Calculated properties

4H-SiC (P63mc), Y on Si's site, on the quasi-cubic site of Si, net spin 1 μB at charge 0 and 0 μB at charge -1 / HSE06 hybrid DFT (remark: from an extrapolated curve; such barriers missed their lab check, and real ones can be far lower) / classical hole trapping barrier from configuration-coordinate potential energy curves, defect charge -1 before capture: 0.12 eV
h-BN (P63/mmc), Be on B's site next to a vacancy of N, at the measured lattice, charge +1, spin 1/2, about Cs symmetry, nucleus: B with 3 N at 1.43 to 1.48 Å, 2.39 Å from the atom with the most spin, mean of 2 alike / DD-PBE0 on HSE06 geometries (remark: this charge is never the stable one) / a_iso(¹¹B): 11.5 MHz / A_dip(¹¹B) (A∥ = A_iso + 2A_dip): 1.72 MHz / C_Q(¹¹B): 3.60 MHz / N↑ − N↓ in the atom's Voronoi cell: 0.012 electrons
2H-AlN, Mg-Zn pair (Mg_Al–Zn_Al), charge -1, spin 1/2, about Cs symmetry, nucleus: N with 4 Al at 1.88 to 1.90 Å, 2.95 Å from the atom with the most spin, mean of 2 alike / r²SCAN on HSE06 geometries (remark: in a test radical the isotropic part was over 25% off the all-electron value) / ¹⁴N isotropic hyperfine coupling constant: 2.20 MHz / ¹⁴N anisotropic hyperfine constant b (A∥ = a + 2b): 1.60 MHz
β-Ga2O3, Sn-vacancy pair (Sn_Ga–v_O), Ga site: 4-fold O coordination, mean distance 1.84 Å, O site: 3-fold Ga coordination, mean distance 1.91 Å, net moment 1 μB (q = +2) and 0 μB (q = +1), metastable geometry for q = +2 / HISS (remark: one charge is never the lowest (negative U); the pair isn't bound at some charges; such values missed their lab check) / E_em^vert (e⁻ capture, initial q = +2): 2.43 eV / vertical optical transition energy for electron ionization at q = +1: 4.70 eV
m-Hf0.5Zr0.5O2 (space group P21/c) with substitutional Y at 12.5% of cation sites and F at 6.25% of anion sites, zero stress, one Hf14Zr14Y4O60F4 special quasirandom structure (SQS) / r²SCAN+rVV10 / ⟨ε^S⟩, static relative permittivity: 17.5 / minimum principal value of the static relative permittivity tensor at fixed strain: 14.9 / intermediate principal static dielectric constant (strain-clamped): 18.4 / highest principal static relative permittivity at constant strain: 19.3
hexagonal La2O3, Fe substituting for La, M_tot = 6 μ_B at q = +1, M_tot = 5 μ_B at q = 0 / HSE06 hybrid DFT (remark: the host also self-traps holes; such energies were too low in their lab check) / vertical photoionisation energy for hole release from charge state +1: 1.84 eV
gaseous SiH2F2, name: difluorosilane / binary-encounter-Bethe (BEB) theory on G0W0 levels//ωB97X-D3(BJ) (remark: this method missed its lab check) / maximum total EI cross section: 5.45 Å²
the third transition state in the aqueous cleavage of the Sn-O bond of Sn(OH)3-OSn(OH)3 (a cluster model of SnO2) by H3PO4, 1 further explicit water, etchant at 1 mol/L, a path on which the metal first binds the new group; at this point: Sn-O breaks / B3LYP-D4/C-PCM / Sn-O bond distance (bond to the leaving group): 3.204 angstrom / imag. freq. (abs. value): 62 cm-1
N absorbed interstitially below the stepped Ru(10-15) surface, 1.0 N/nm², most stable site at depth ≤ 2.15 Å / rev-vdW-DF2 / height of N relative to the top atomic plane of the clean surface: -0.79 angstrom / shortest N–Ru distance: 1.83 angstrom / Bader charge on N: -0.88 e
Si(100)-(2×1):F with one F per dimer atom, etch step (*Si)SnF3 → *SiF + SnF2(g) (SnF2 leaving; once the site has reacted with 2 F2; Sn in place of the reacting Si atom), periodic slab with a lateral area of 1.18 nm² / r²SCAN+rVV10 (remark: this method missed its lab check on barriers; may include the relief of strain in an etched pit) / reverse activation energy from an intermediate: 1.74 eV
amorphous In-Ga-Zn oxide (In:Ga:Zn = 5:1:6), O atom (neighbours Zn at 1.83 Å (which has 3 O), Zn at 1.89 Å (4 O), Zn at 2.00 Å (4 O); 2.74 Å from the defect) at an O vacancy (charge +1; the missing O was bonded to 2 In and 2 Zn; nearest metals Zn at 2.1 Å, In at 2.1 Å, Zn at 2.2 Å, In at 2.3 Å and Ga at 3.7 Å) / LAK on r²SCAN geometries (remark: a learned potential made the glass; the structure isn't a minimum in HSE06; it may ionize in a larger cell; this form is never the stable one in HSE06) / s-channel spin population in the atom's projector augmented-wave sphere: 0.006 electrons / α minus β p-electron population in the atom's PAW sphere: 0.037 electrons
Si dangling bond back-bonded to one Ge, one O and one Si near the interface of HfO2/SiO2 on Si0.5Ge0.5(001) pseudomorphically strained to Si, 0.4 Å into the Si0.5Ge0.5 from interface 4, the lower (001) face of Si0.5Ge0.5 against SiO2, total charge 0, reaction: Si-H + H2O → Si-OH + H2 / r²SCAN + transition-state theory with a kT/h prefactor (remark: one path at one site in one model; not checked against measurements) / decadic logarithm of the forward rate constant in 1/s, corrected for zero-point energy, at 125 °C: -15.4 / decadic logarithm of the forward rate constant in 1/s, corrected for zero-point energy, at 400 °C: -3.6
transition state of the gas-phase protolysis Si(CH3)3(N(CH3)2) + CH3CH2OH → Si(CH3)3(OCH2CH3) + HN(CH3)2, singlet-state reaction / ωB97X-D3(BJ) / length of the breaking Si–N bond: 1.88 angstrom / order of the breaking silicon-nitrogen bond from Mayer analysis: 0.77 / length of the breaking H–O bond: 1.37 angstrom / order of the breaking hydrogen-oxygen bond from Mayer analysis: 0.33 / bond-forming Si···O distance: 2.27 angstrom / BO_Mayer(Si–O) of the forming bond: 0.38
a-In-Ga-O (cation ratio In:Ga = 3:1), In atom (neighbours O at 2.07, 2.11, 2.22 and 2.32 Å; H at 1.97 Å; nearest metal In at 3.33 Å; 1.97 Å from the defect) at an O vacancy holding one H (charge -1; as H on metal; the missing O was bonded to 4 In; nearest metals In at 2.0 Å, In at 2.3 Å, In at 2.3 Å, In at 2.3 Å and In at 3.6 Å) / r²SCAN ΔSCF (remark: not checked against measurements; a learned potential made the glass; it may ionize in a larger cell; metals trap two of the electrons, and in HSE06 such forms are almost never as stable as charge +1; without the cell's charged background, about 0.2 eV higher per unit of positive charge) / In 3d binding energy relative to the average for indium in the defect-free film: 0.51 eV
α-cristobalite SiO2(101) with 4.9 single silanols per nm², C atom (in C12H14Hf; bonded to 3 C and Hf; one of 2 alike) of the adsorbed product of the step O-Hf(MeCp)2(OMe)* + H → O-Hf(MeCp)2* + MeOH (earlier: Hf(MeCp)2Me(OMe) binds at O-H and loses Me as CH4), coverage 0.61 per nm² / PBEsol ΔSCF on r²SCAN+rVV10 geometries (remark: not checked against measurements; the product may have lower forms) / core-level C 1s binding-energy shift (relative to C bonded to 3 C and Hf in gaseous Hf(MeCp)2Me(OMe)): -0.01 eV
wurtzite AlN with Ga on 16.7% of the cation sites and Y on 16.7% of the cation sites, stress-free, one quasi-random Al32Ga8Y8N48 cell, uniform polarization reversal through the layered hexagonal structure / DFT-LDA (remark: the same calculation in r2SCAN+rVV10 missed its lab check; real films switch at far lower fields) / intrinsic switching field from the maximum slope of the energy path, forward: 26.1 MV/cm / E_c (intrinsic, max. path slope, backward): 26.1 MV/cm
outward diffusion of S at the W(100) surface, 1.2 S atoms/nm², from its most stable site 2.15 to 4.3 Å deep to that on the surface / RPBE on rescaled rev-vdW-DF2 geometries (remark: not checked against measurements; a host atom moved far off its site; the saddle leads to a state with a displaced host atom; not the effective barrier, as the route passes a lower minimum that would trap the atom) / transition-state energy relative to the initial state, excluding zero-point energy: 0.46 eV
a free-standing (011) film of 8 cation layers cut from polar orthorhombic (Pca21) HfO2, polar axis c, with 1 × (3 O replaced by 2 N) on each face per 37 Å² cell / r²SCAN+rVV10 (remark: not checked against measurements) / deviation of the cation interplanar spacing d_7,8 from its bulk value (planes indexed from the surface with positive polarization charge): -8.5 %
a-InGaZnO (In:Ga:Zn = 2:1:3), Zn atom (bonded to 4 O; 2.46 Å from the defect) at interstitial H (charge -1; as a hydroxyl; nearest metals Zn at 2.5 Å, Zn at 2.5 Å, In at 2.7 Å, Ga at 2.7 Å and Zn at 3.2 Å) / LAK on r²SCAN geometries (remark: such values missed their lab check; a learned potential made the glass; it may ionize in a larger cell; metals trap two of the electrons, and in HSE06 such forms are almost never as stable as charge +1) / zinc-67 quadrupolar coupling C_Q: 19.5 MHz
thermal ALD of Ir on Ir(100) from Ir(hfac)(CO)2, then H2O, doses: 10 Pa for 2 s then 100 Pa for 10 s, with 5 s purges, hfac: hexafluoroacetylacetonate / a mean-field microkinetic model on optB88-vdW//rev-vdW-DF2 (worse than guessing on published processes) (remark: this model missed its lab check; the model has no sink for the precursor's carbon, so any that stays limits growth; self-limited growth) / net number of Ir atoms deposited per unit area per cycle at 200 °C: 2.4 atoms/nm² / net number of Ir atoms deposited per unit area per cycle at 300 °C: 2.5 atoms/nm² / net number of Ir atoms deposited per unit area per cycle at 400 °C: 2.5 atoms/nm²
adsorbate-free Al(111), reaction W(CO)6 → W(CO)5* + CO* (dissociative adsorption), 1.10 nm² slab cell / r²SCAN+rVV10 / zero-point vibrational contribution to the activation energy out of the adsorbed precursor state: -0.04 eV / zero-point vibrational contribution to the energy of the activated complex, relative to the separated reactants: -0.03 eV / ZPE contribution to the adsorption energy of the precursor state before reaction: 0.00 eV / zero-point correction to ΔE_rxn, from the separated reactants to the product: -0.03 eV
first transition state in the aqueous cleavage of the Si-O bond of Si(CH3)2-O in the ring Si(CH3)2O(SiH2O) (a cluster model of a low-k organosilicate) by HF2⁻, 3 further explicit waters, etchant at 1 mol/L, associative path; at this point: Si-F forms and H transfer / B3LYP-D4/C-PCM / Si-O bond distance (bond to the leaving group): 1.720 angstrom / imag. freq. (abs. value): 75 cm-1 / d(Si–F) of the forming bond: 2.552 angstrom / forming bond–leaving group bond angle: 79 °
polar orthorhombic (Pca21) ZrO2 with Ti on 12.5% of the cation sites, uniform switching with polar-spacer interchange, (111) film, ε_biax = 0%, one quasirandom Zr28Ti4O64 cell / DFT (PBEsol) (remark: the same calculation in r2SCAN+rVV10 missed its lab check; real films switch at far lower fields) / intrinsic switching field from the maximum slope of the energy path, forward: 8.2 MV/cm / E_c (intrinsic, max. path slope, backward): 7.9 MV/cm
gaseous Ni(CO)(PMe3), name: carbonyl(trimethylphosphine)nickel / CCSD(T)//ωB97X-D3(BJ) (remark: not checked against measurements; a large triples correction) / ionisation energy (vertical): 6.78 eV / adiabatic ionisation energy: 6.62 eV